According to r2SCAN+rVV10 shifted to the HSE06 gap, monoclinic silver bismuth bromide (AgBiBr₄) (P2/m) has a refractive index at 589 nm in a direction 40° from the a axis of 2.29, a refractive index along the b axis at 589 nm of 2.37 and a n (λ = 589 nm, E at 19° to c) of 2.39.